DFT results

r2SCAN run on excess chlorine atom in a-Ti₃₇Al₂₇C₃₆, average over structural realizations, fractional occupancy 0.5 at the lowest-energy site, at equilibrium in an ideal Cl₂ atmosphere (remark: not checked against measurements; a site's energy may be too low, if the glass itself settled; a most stable site has a host atom moved to another place, and a lower one may have been missed; the glass itself settled at a site, which makes this unsure; a learned potential made the glass) finished: decimal logarithm of the gas-phase pressure in bar at 25 °C = -22.1, decimal logarithm of the gas-phase pressure in bar at 100 °C = -15.8, decimal logarithm of the gas-phase pressure in bar at 400 °C = -4.8